{"compound": "BaPdO3 (barium palladium oxide)", "space_group": "No. 186", "system": "+1.2% uniaxial strain along [11-20]", "method": "r2SCAN", "lowest Γ-point phonon frequency excluding acoustic modes (imaginary reported as negative) [cm^-1]": 74.14, "mean high-frequency relative permittivity": 5.261, "long-wavelength index of refraction (isotropic average)": 2.294}
{"compound": "Sr2K2NiO2S2", "space_group": "I4/mmm", "method": "PBEsol", "lowest Γ-point phonon frequency excluding acoustic modes (imaginary reported as negative) [cm^-1]": 69.67}
{"compound": "LaYPdCu", "space_group": "Amm2", "method": "MACE-MPA-0 (machine-learned potential)", "lowest Γ-point phonon frequency excluding acoustic modes (imaginary reported as negative) [cm^-1]": 76.27}
{"compound": "LaAt3", "space_group": "No. 63", "method": "rVV10", "lowest Γ-point phonon frequency excluding acoustic modes (imaginary reported as negative) [cm^-1]": 33.99}
{"compound": "RbSe (rubidium selenide)", "space_group": "No. 187", "method": "r2SCAN", "lowest Γ-point phonon frequency excluding acoustic modes (imaginary reported as negative) [cm^-1]": 63.89, "average lattice thermal conductivity at 300 K [W m-1 K-1]": 0.598, "lattice thermal conductivity perpendicular to the c axis at 300 K [W m-1 K-1]": 0.667, "c-axis phonon thermal conductivity κ_ph at T = 300 K [W m-1 K-1]": 0.458, "Tr(κ_L)/3 at 300 K with zero isotopic mass variance [W m-1 K-1]": 0.599}
{"compound": "B2NAs", "space_group": "No. 115", "system": "+0.8% uniaxial strain along [001]", "method": "PBEsol", "lowest Γ-point phonon frequency excluding acoustic modes (imaginary reported as negative) [cm^-1]": 306.6}
{"compound": "Y2Sc2GaN5 (yttrium scandium gallium nitride)", "space_group": "No. 71", "method": "PBEsol", "lowest Γ-point phonon frequency excluding acoustic modes (imaginary reported as negative) [cm^-1]": -191.2}
{"compound": "ordered Ge0.4Sn0.6", "space_group": "No. 160", "method": "GFN1-xTB (tight binding)", "lowest Γ-point phonon frequency excluding acoustic modes (imaginary reported as negative) [cm^-1]": 20.27}